Computed values

Crystal, System, Theory, Remark, Quadrupole coupling C_Q of ¹⁷O [MHz], Field-gradient asymmetry η
InGaZnO4 in a low-density amorphous state at 5.24 g/cm³, "O atom (bonded to 1 In and 2 Ga at 1.86 to 2.12 Å), defect-free, quenched sample 5", DFT (r2SCAN), such values missed their lab check; a learned potential made the glass, 5.44, 0.18